DFT results

According to r2SCAN+U, FeNbO₄ (Pmma, #51) has a largest atomic moment of 3.86 μB, a magnetisation of 0.00 T and a lead of parallel spins over the best other order of -145 meV per magnetic atom. At the r²SCAN level, Eu3Al2Si3O12 (Ia-3d) (remark: the magnetic order is undecided) shows a largest atomic moment of 6.63 μB, a magnetisation of 1.09 T and a lead of parallel spins over the best other order of 1 meV per magnetic atom. According to r²SCAN, Sr₈NiFe₆RhO₂₄ (P4/mmm, #123) has a largest atomic moment of 3.01 μB, a magnetisation of 0.65 T, a size of the spin polarisation at Fermi level of 24 % and a lead of parallel spins over the best other order of 26 meV per magnetic atom. According to r²SCAN, NiZn10Si9P20 (I-4) has a largest atomic moment of 0.91 μB, a magnetisation of 0.03 T, a size of the spin polarisation at Fermi level of 98 % and a lead of parallel spins over the best other order of 11 meV per magnetic atom. According to r2SCAN+U, Ba₂Fe₂GeO₇ (P2₁, #4) has a largest atomic moment of 3.75 μB, a magnetisation of 0.00 T and a lead of parallel spins over the best other order of -130 meV per magnetic atom. At the r2SCAN+U level, NiSnF₄ (P1̄, #2) shows a largest atomic moment of 1.75 μB, a magnetisation of 0.00 T and a lead of parallel spins over the best other order of -12 meV per magnetic atom. At the r2SCAN+U level, FeAl(AsO₄)₂ (C2/m, #12) shows a largest atomic moment of 3.98 μB, a magnetisation of 0.00 T and a lead of parallel spins over the best other order of -5 meV per magnetic atom. According to r2SCAN+U, Li₉NiCo₅Si₅O₂₀ (Pc, #7) has a largest atomic moment of 2.52 μB, a magnetisation of 0.00 T and a lead of parallel spins over the best other order of -4 meV per magnetic atom.